Computed values

[HSE06 on r2SCAN geometries] IGZO, O primary knock-on atom (PKA), layered, Ga/Zn-ordered structure, axes b < a < c, bonded to 2 Ga and 2 Zn, 182-atom cell at 0 K, kicked about 3° off [-100], 58° from pointing at a bonded neighbour, on a line that passes 0.5 Å from the Ga atom 3.9 Å ahead, one trajectory after a recoil of 24.8 eV (remark: not checked against measurements): total formation energy of the relaxed residual defects = 5.14 eV
[PBEsol on r2SCAN geometries] gallium antimonide in #216, Sb primary knock-on atom (PKA), PKA bonded to 4 Ga, 144-atom supercell, T = 0 K, recoil about 3° off [-1-1-1] and 3° from the direction to a bonded neighbor, impact parameter 0.1 Å with the Ga atom 2.6 Å ahead, single trajectory at a PKA energy of 8.29 eV (remark: not checked against measurements): total formation energy of the relaxed residual defects = 3.18 eV
[r2SCAN molecular dynamics] hafnia, Hf primary knock-on atom (PKA), baddeleyite-type monoclinic phase, a < b < c, β = 99°, 7 O neighbours, 192 atoms at 0 K, PKA launched ≈3° from [-100], at 46° to the closest bond vector, impact parameter 0.9 Å to the O atom 3.4 Å along the path (remark: not checked against measurements): excess energy of the relaxed damaged cell over the undamaged cell following a recoil of 46.9 eV = 11.92 eV, excess energy of the relaxed damaged cell over the undamaged cell following a recoil of 51.4 eV = 11.93 eV
[PBEsol on r2SCAN geometries] antimony(III) telluride, Sb primary knock-on atom (PKA), tetradymite, CN = 6 (Te), 140-atom cell, T = 0 K, r2SCAN+rVV10 cell parameters, knock-on direction ≈3° off [0001] and 53° off the line to a bonded neighbour, straight path missing the Te atom 4.8 Å ahead by 2.2 Å, E_PKA = 4.38 eV, single trajectory (remark: not checked against measurements): total formation energy of the relaxed residual defects = 0.98 eV
[r²SCAN] gallium(III) nitride in #186, Ga primary knock-on atom (PKA), wurtzite, PKA coordinated by 4 N, 192-atom box at 0 K, initial velocity along [0.78 0.11 -0.89 -1], 52° from the closest bond, line of flight 1.1 Å from the Ga atom 4.4 Å in front, single 29.7 eV event (remark: not checked against measurements): total formation energy of the relaxed residual defects = 11.37 eV
[r2SCAN molecular dynamics] AlAs in F-43m, recoiling As atom, bonded to 4 Al, 144-atom cell at 0 K, kicked along [-0.2 -1 -0.57], 29° from pointing at a bonded neighbour, on a line that passes 1.2 Å from the Al atom 2.1 Å ahead (remark: not checked against measurements): excess energy of the relaxed damaged cell over the undamaged cell following a recoil of 29.7 eV = 11.26 eV
[RPBE on r2SCAN geometries] Si2N2O, recoiling Si atom, sinoite structure, axes c < b < a, bonded to 3 N and 1 O, 200-atom cell at 0 K, kicked about 3° off [010], 31° from pointing at a bonded neighbour, on a line that passes 0.9 Å from the N atom 1.5 Å ahead, one trajectory after a recoil of 51.4 eV (remark: not checked against measurements): total formation energy of the relaxed residual defects = 13.23 eV
[r²SCAN] aluminium fluoride, Al primary knock-on atom (PKA), α-AlF3 structure, struck atom bonded to 6 F, 176-atom cell, T = 0 K, recoil along [0.3 0.7 -1 0.59] (four-index hexagonal axes), 9° off the nearest bond vector, passing 0.3 Å from the F atom 1.8 Å ahead, one 67.5 eV recoil run (remark: not checked against measurements): total formation energy of the relaxed residual defects = 5.46 eV
[r2SCAN molecular dynamics] silicon carbide in #186, C primary knock-on atom (PKA), 4H stacking, struck atom on one of the non-equivalent sites with 4 Si first neighbours, 0 K cell of 192 atoms, knock-on direction [0.45 0.55 -1 0.12], tilted 26° from the vector to a bonded neighbour, C atom 3.0 Å ahead along the recoil line and 0.8 Å off it (remark: not checked against measurements): excess energy of the relaxed damaged cell over the undamaged cell following a recoil of 51.4 eV = 9.23 eV
[PBEsol on r2SCAN geometries] InP in F-43m, recoiling In atom, bonded to 4 P, 144-atom cell at 0 K, kicked along [0.27 -0.77 1], 48° from pointing at a bonded neighbour, on a line that passes 1.0 Å from the In atom 4.0 Å ahead, one trajectory after a recoil of 15.7 eV (remark: not checked against measurements): total formation energy of the relaxed residual defects = 4.84 eV
[HSE06 on r2SCAN geometries] ordered In0.5Ga0.5As, As primary knock-on atom (PKA), CuAu-ordered zinc blende lattice, site with 2 Ga and 2 In neighbours, 144-atom simulation cell at 0 K, 10.9 eV recoil launched along [-1 0.89 0.53], 12° from the nearest bond direction, its line passing 0.5 Å from the Ga atom 2.4 Å in front, single trajectory (remark: not checked against measurements): total formation energy of the relaxed residual defects = 4.89 eV
[HSE06 on r2SCAN geometries] MoS2, recoiling S atom, 2H polytype, bonded to 3 Mo, 150-atom cell at 0 K, at r2SCAN+rVV10's lattice, kicked about 3° off the line of one of its bonds, towards that neighbour, 3° from pointing at a bonded neighbour, 47° from the c axis, on a line that passes 0.1 Å from the Mo atom 2.4 Å ahead, one trajectory after a recoil of 24.8 eV (remark: not checked against measurements): total formation energy of the relaxed residual defects = 6.08 eV